r2SCAN + spin-orbit coupling + Boltzmann transport with a constant mean free path gives AgBi6S9 (C2/m) (r2SCAN structure, axes b < a < c) (remark: the same calculation in r2SCAN missed its lab check; without dispersion, so weakly bound layers or chains may lie too far apart; so anisotropic that a polycrystal's value can lie far from the mean; numerically unsure, as it hardly conducts in one direction) a Hall carrier density at 295 K from the absolute value of the average Hall coefficient of 0.0959 ×10²² cm⁻³.
GGA-PBEsol gives Rh3 cluster adsorbed on clean RuAl(110) (unreacted on the surface) (remark: the same calculation in r2SCAN+rVV10 missed its lab check; the heaped form may be barely stable, or a saddle) an energy of the heaped or upright form less the flat-lying form of 2.48 eV.
r2SCAN+rVV10 predicts that the reaction Hf-O + NH3 → Hf-NH2 + H-O of one molecule with one Hf-O bond in amorphous phase of HfO<sub>2</sub> (at one 3.55 Å bond picked for a low transition state, with the attacked Hf bonded to 6 O, and the leaving O to 3 Hf at angles of 85°, 95° and 126° to the bond, in the product) (remark: a learned potential made the glass; other bonds change too; the attacked bond doesn't fully break) has a separation between the Hf under attack and the departing O of 3.38 Å, a Hf–N distance (attacked atom to the molecule's N) of 2.26 Å, a distance of the transferred hydrogen atom from the molecule's nitrogen atom of 1.90 Å and an O(leaving)–H(transferred) distance of 0.99 Å.
r2SCAN on HSE06 geometries predicts that Ti on Si's site in diamond cubic Si (Fd-3m) (charge -1, spin 1/2, about D2d symmetry, nucleus: Ti with 4 Si at 2.50 Å, part of the defect and with the most spin) (remark: transition-metal guests' couplings missed their lab check; sensitive to the k-mesh; much of the isotropic part may be the PAW potential's error; the orbital term is left out, and may be large; in a test radical the isotropic part was over 25% off the all-electron value) has a ⁴⁷Ti isotropic hyperfine coupling constant of -8.31 MHz.
HSE gives an O vacancy near the interface of nitrided SiO2 on Si(001) (0.2 Å into the amorphous SiO2 from interface 1, total charge 0, reaction: Si-Si + H2 → Si-H + H-Si) (remark: one path at one site in one model; an end point may not be fully relaxed; not checked against measurements) a formation energy of the final state from the neutral site and gas-phase H<sub>2</sub> of 0.31 eV.
harmonic transition-state theory on optB88-vdW//rev-vdW-DF2 gives the reaction CH3CH2CH2* → CH3CHCH2* + H* on Al-terminated Al3Ta(110) (remark: the same calculation in rev-vdW-DF2 missed its lab check on barriers) a log10 of the forward rate constant in s⁻¹ at 200 °C of 2.9, a log10 of the forward rate constant in s⁻¹ at 300 °C of 4.7, a log10 of the forward rate constant in s⁻¹ at 400 °C of 6.0 and a log10 of the backward rate constant in site⁻¹ s⁻¹ at 300 °C and unit coverages of 10.7.
ωB97M-V//ωB97X-D3(BJ) gives the gas-phase dissociation Hf(SiMe3)(OMe)3 → Hf(OMe)3 + SiMe3 (remark: not checked against measurements) a 0 K bond dissociation energy of 2.88 eV.
r²SCAN predicts that wurtzite AlN doped with Sc (50% of all cation sites), with the dopants filling adjacent c-planes in sequence (no applied stress or strain, modeled with an Al<sub>24</sub>Sc<sub>24</sub>N<sub>48</sub> cell) has a √(C<sub>33</sub>^D/ρ) of 8.70 km/s.
r2SCAN+rVV10 predicts that one triplet O2 molecule in amorphous SiOCN (hydrogen content 11 at.%, cell composition Si<sub>40</sub>O<sub>40</sub>N<sub>18</sub>C<sub>10</sub>H<sub>14</sub>) (most favorable site in one cell, center to nearest glass atom 2.92 Å before insertion, shortest contact after insertion 2.56 Å for O–H, no thermal motion) (remark: the glass is a bond-switching model; the search can miss sites where the gas takes an electron or reacts) has a total Bader charge of the molecule of -0.02 e, an integrated spin density on the molecule divided by the free-molecule value of 0.99, a bond distance within the molecule of 1.225 Å, a max. glass-atom displacement of 0.02 Å and an E<sub>strain</sub> (glass) of 0.00 eV.
RPBE//r2SCAN+rVV10 gives the etch step *NbCl + *Cl → NbCl2(g) (the Nb is an adatom, and takes Cl from the terrace) on Nb(110) bearing 3.3 terrace Cl per nm² (1.23 nm² surface cell) (remark: not checked against measurements; its electronic state is in doubt) a ΔE to the adsorbed final state, prior to desorption of 0.25 eV and an E(adsorbed product, lowest form found) − E(reactant state) of -0.02 eV.
r2SCAN-D4//ωB97X-D3(BJ) gives the Cl⁻ + Rh(CO)<sub>3</sub>⁺ ion-pair channel of gas-phase RhCl(CO)<sub>3</sub> under electron impact (remark: not checked against measurements) a 0 K thermochemical threshold energy of 7.80 eV.
r²SCAN predicts that HfO<sub>2</sub> in the polar orthorhombic Pca2_1 structure with Y replacing 12.5% and Ti replacing 6.25% of the cations, charge-balanced by vacancies on 3.12% of the O sites (zero stress, single Hf<sub>26</sub>Y<sub>4</sub>Ti<sub>2</sub>O<sub>62</sub> SQS, single domain, axis 1 ∥ long axis, axis 3 ∥ P (fluorite reference)) (remark: not checked against measurements; the polar phase is strongly distorted) has a piezoelectric stress constant e33 of -0.57 C m⁻², a piezoelectric stress constant e31 of -0.78 C m⁻², a piezoelectric stress constant e32 of -0.60 C m⁻², a piezoelectric stress constant e15 of -0.01 C m⁻² and a piezoelectric stress constant e24 of 0.70 C m⁻².
r²SCAN predicts that an O atom (bonded to 3 In; 2.75 Å from the defect) at interstitial H (charge -1; as H on metal; nearest metals In at 1.7 Å, In at 2.0 Å, In at 3.0 Å, In at 3.1 Å and In at 3.1 Å) in amorphous In2O3 (remark: not checked against measurements; a learned potential made the glass; usually not the lowest form at this charge; includes a lasting rearrangement of the glass; without the cell's charged background, about 0.2 eV higher per unit of positive charge; with the core hole its sign may differ) has an O 1s XPS binding energy shift (initial-state approximation) referenced to the mean of all O sites in the defect-free film of -0.06 eV and an initial-state oxygen 1s core-electron binding energy minus that of the same atom without the defect of -0.20 eV.
ωB97M-V//ωB97X-D3(BJ) gives gaseous WOBr (name: bromooxotungsten) a W 6s AO contribution to the ionized MO (vertical ionization) of 40 %, a W 5d AO contribution to the ionized MO (vertical ionization) of 36 %, an O 2p AO contribution to the ionized MO (vertical ionization) of 10 %, a Br 4p AO contribution to the ionized MO (vertical ionization) of 7 %, a residual weight of the vertically ionized orbital after projecting out the occupied free-atom shells of 6 % and a r<sub>rms</sub> of the orbital vacated on vertical ionisation of 1.6 Å.
RPBE on r2SCAN+rVV10 geometries gives a shorted capacitor of polar (Pca21) Hf0.5Zr0.5O2 (001) between Si-ended MoSi2(001) electrodes (8 cation planes thick, ordered alloy, tetragonal MoSi2 strained to fit the film, abrupt single-domain model, polarization counted from cubic fluorite, polarized from bottom to top, with one O moved from the film's outermost layer into the electrode at the bottom interface, one per 53 Å², neutral cell) (remark: not checked against measurements; an unfinished lab check has two electrodes in the wrong order) a film-to-electrode O transfer energy ΔE of 3.46 eV.
r2SCAN+rVV10 predicts that substitutional Ru on the W site next to Se vacancy in freestanding 2H-WSe<sub>2</sub> monolayer (remark: such values missed their lab check) has a (+1/0) defect level above the top of the valence band of 0.07 eV, a donor ionization energy (+1/0) of 1.63 eV, an ε(+1/0) vs. vacuum of -5.27 eV, an acceptor ionization energy (0/−1) of 1.52 eV, a (0/−1) defect level below the bottom of the conduction band of 0.18 eV and an ε(0/-1) vs. vacuum of -3.82 eV.
r²SCAN gives Fe on the Al site in alpha-aluminum(III) oxide an iron Bader net charge at a total defect charge of +2 of 1.98 e, an iron Bader net charge at a total defect charge of +1 of 1.83 e, an iron Bader net charge at a total defect charge of 0 of 1.87 e, an iron Bader net charge at a total defect charge of -1 of 1.41 e and an iron Bader net charge at a total defect charge of -2 of 0.81 e.
ωB97M(2)//PBE0-D3(BJ) gives the gas-phase reaction SiMe3Cl + NH3 → SiMe2Cl(NH2) + CH4 a heat of reaction at 298 K (ΔH, negative if exothermic) of -63.1 kJ mol⁻¹.
r2SCAN-D4//ωB97X-D3(BJ) predicts that dissociative electron attachment to gas-phase AsS yielding S⁻ and As (remark: not checked against measurements) has a 0 K thermochemical threshold energy of 1.98 eV.
r²SCAN gives Si-substituted In<sub>2</sub>O<sub>3</sub> (Ia-3, 3.12% of In atoms replaced, dopant density 9.5×10²⁰ cm⁻³) (periodic array of neutral dopants, site beside 6 O, at the undoped r2SCAN lattice, site symmetry -3) (remark: not checked against measurements; another form is close in energy, and other methods may prefer it) a SOC correction to E<sub>F</sub> − E<sub>C</sub> in a rigid-band model of the pristine host at equal electron density of -0.001 eV.
LAK + Boltzmann transport with a constant relaxation time predicts that TiCuGe (#62) (relaxed using the r2SCAN functional, b the shortest axis and c the longest) (remark: the same calculation in r2SCAN missed its lab check on Hall coefficients for a constant mean free path) has an ordinary R<sub>H</sub> at 295 K (H ∥ a, low-field limit, negative if electron-like) of 0.869 ×10⁻¹⁰ m³/C, a normal Hall coefficient at 295 K (low field along b, negative for n-type conduction) of 5.52 ×10⁻¹⁰ m³/C, a low-field ordinary Hall coeff. (295 K, B ∥ c, n-type negative) of 4.32 ×10⁻¹⁰ m³/C and a direction-averaged initial slope dρ_H/dB of the ordinary Hall resistivity at 295 K (negative if electron-like) of 3.57 ×10⁻¹⁰ m³/C.
PBE0-D3(BJ)//ωB97X-D3(BJ) gives the vapor-phase oxidative addition (OA) step Pt(CH<sub>3</sub>)<sub>2</sub> + CH<sub>3</sub>CH<sub>2</sub>I → Pt(C<sub>2</sub>H<sub>5</sub>)(CH<sub>3</sub>)<sub>2</sub>I (remark: the same calculation in ωB97M-V missed its lab check on activation energies; backside and radical paths weren't searched) an activation enthalpy at 298 K relative to the separated reactants on the singlet surface of -28.0 kJ mol⁻¹.
r2SCAN+rVV10 gives W-substituted TiO<sub>2</sub> (rutile phase, 2 W replacing Ti, 1 Ti vacancy, 8 f.u. cell) (lowest-energy configuration found, relaxed to zero stress, space group C2/m) (remark: not checked against measurements; its symmetry isn't settled) an O contribution to the valence band maximum of 0.96, a Ti contribution to the conduction band minimum of 0.61, a W contribution to the conduction band minimum of 0.32 and an O contribution to the conduction band minimum of 0.07.
r2SCAN-D4//ωB97X-D3(BJ) gives electron-impact cracking of SbClBr gas to SbCl⁺ + Br + 2e⁻ (remark: not checked against measurements) a 0 K thermochemical threshold energy of 11.25 eV.
r²SCAN gives an extra Rh atom in fluorosilicate glass (SiOF) with 7% F (charge -1, mean over cells' lowest sites) (remark: this method missed its lab check; the glass is a bond-switching model) a nearest-neighbor distance of Rh of 2.02 Å.
GGA-PBEsol gives antipolar orthorhombic (Pbca) Hf0.5Zr0.5O2 with Ce on 6.25% of the cation sites (clamped to the polar phase's (111) plane at +2% biaxial strain, in its own lowest orientation, one quasi-random Hf15Zr15Ce2O64 cell) (remark: not checked against measurements) a shortest pseudocubic lattice parameter of 5.092 Å, an intermediate pseudocubic lattice constant of 5.118 Å and a longest cell edge in the pseudocubic setting of 5.291 Å.
LAK ΔSCF on r2SCAN geometries gives a C atom (bonded to 6 Ti at 2.02 to 2.16 Å; 4.0 Å from the defect's centre; 2.0 Å into the electrode from the electrode's outer plane) at O on C's site (2.1 Å into the electrode from the electrode's outer plane) in a stack of Ti<sub>3</sub>AlC(001)/m-HfO<sub>2</sub>(001)/Ti<sub>3</sub>AlC(001) stack (remark: atoms' shifts narrowly missed their lab check; one small model of the interface; the stack's own moments are left out) a ΔE<sub>B</sub>(C 1s) relative to the same atom in the defect-free system of 0.04 eV.
LAK on r2SCAN geometries predicts that an O atom (bonded to 3 In; to 3 In and 1 Zn without the defect; 3.56 Å from the defect) at interstitial H (charge +1; as a hydroxyl; nearest metals Zn at 2.2 Å, Ga at 2.5 Å, In at 2.6 Å, In at 2.9 Å and In at 2.9 Å) in amorphous oxide with a metal composition of In:Ga:Zn = 3:1:2 (remark: such values missed their lab check; a learned potential made the glass) has a ¹⁷O quadrupole coupling constant (C_Q) of 3.62 MHz.
TASK on r2SCAN geometries gives Si-doped ZnO (P63mc, 2.08% of Zn sites substituted, 8.8×10²⁰ cm⁻³) (neutral dopants on a regular lattice, r2SCAN cell of the dopant-free crystal, SOC off) (remark: not checked against measurements) an ε<sub>F</sub> − ε<sub>c</sub> of 1.398 eV.
HSE06 band edges on the r2SCAN+rVV10 line-up gives a wurtzite Ga<sub>0.67</sub>Sc<sub>0.33</sub>N(0001) film sandwiched between N-terminated TaN(111) electrodes under short-circuit conditions (8 cation layers thick, ordered alloy with minority cations in zigzag chains, rock-salt TaN strained to match the film, abrupt interfaces, single domain) (remark: this method missed its lab check; the electrode is strained by up to 6.5%; an electrode reconstructed) an n-type SBH (polarization away from the interface) of 1.84 eV, an n-type Schottky barrier with polarisation pointing towards the interface of 1.52 eV, a hole barrier height for polarization directed away from the interface of 2.46 eV and a p-type Schottky barrier with polarisation pointing towards the interface of 2.77 eV.
rev-vdW-DF2//r2SCAN+rVV10 gives the reaction N-H* + Ru(tmm)(CO)3 → N-Ru(CO)3(tmm·H)* (Ru(tmm)(CO)3 = tricarbonyl(trimethylenemethane)ruthenium) at a full inhibitor layer of benzotriazole (bound by benzotriazole + NH2* → C6H4N3* + NH3; 3.4 per nm²) on amorphous Si<sub>3</sub>N<sub>4</sub> film surface with NH<sub>2</sub> and NH site densities of 4.3 and 4.3 nm⁻², respectively (1.16 nm² supercell) (remark: not checked against measurements; its edge-sharing tetrahedra may be unusually reactive; one patch of a glass that a learned potential made; the slab has a lower form) a final-state energy with products adsorbed, relative to reactants at infinite separation of 1.94 eV.
r2SCAN+rVV10 predicts that ZrCl<sub>4</sub> on the chlorinated rutile TiO<sub>2</sub>(110) surface carrying 2.6 terminal and 2.6 bridging Cl atoms per nm² (adsorbed without dissociation, 0.87/nm²) has a deformation energy of the substrate of 0.56 eV, an adsorbate deformation energy of 0.84 eV, an adsorbate-surface interaction energy E<sub>int</sub> at the adsorbed geometry of -2.50 eV, a change in nonlocal dispersion energy on adsorption of -0.52 eV, a ΔZPVE upon adsorption of 0.02 eV and a highest harmonic vibrational frequency of the adsorbate of 412 cm^-1.